Calculated properties

CaNi5B2 (Immm, orthorhombic) was studied in r2SCAN meta-GGA, where its shear modulus of elasticity equals 80.7 GPa, its Young modulus equals 208 GPa, its Poisson's coefficient ν equals 0.29, its crystallographic density Dx equals 6.65 g/cc, its modulus of hydrostatic compression equals 162 GPa and its universal anisotropy equals 0.75.

Within r²SCAN+rVV10, GaAsSeS3 (P1, triclinic) is found to have a n(Se 4p) per atom summed over filled states of 4.3, a Se 4p-band center vs. VBM (occupied states) of -2.01 eV, a n(S 3p) per atom summed over filled states of 4.5 and a S 3p-band center vs. VBM (occupied states) of -2.43 eV.

Within r²SCAN+rVV10, Ba8CuAu3 (R-3m, rhombohedral) (remark: metallic, and in good metals electrons carry most of the heat) is found to have a K/G of 2.06, a longitudinal sound velocity of 2.01 km s⁻¹, a shear sound velocity of 1.09 km s⁻¹, a Debye sound velocity vD of 1.22 km s⁻¹, a T_Debye of 100 K and a minimum lattice thermal conductivity of 0.18 W m⁻¹ K⁻¹.

Within r²SCAN+rVV10, Cs2VPoSe2 (C2/m, monoclinic) is found to have an average Bader volume of Cs of 40.5 Å3, an average Bader volume of V of 12.2 Å3, an average Bader volume of Po of 58.6 Å3 and an average Bader volume of Se of 42.1 Å3.